crystal	case	theory	remark	IR intensity per cell with the field normal to the surface [km/mol]
amorphous InGaZnO4 surface carrying 6.9 × 10¹⁴ OH/cm²	band of the Zn-O stretch of O bonded to two Ga and two Zn (mixed with the Zn-C stretch of CH2 bonded to C and Zn; one mode per cell) at the reacting site before the step O-H* + O-ZnEt* → (O)2Zn* + C2H6 (earlier: ZnEt2 binds at O-H and loses Et as C2H6), in-plane cell area of 1.2 nm²	DFT (PBEsol)	not checked against measurements; one small patch, and a learned potential made the glass	1.8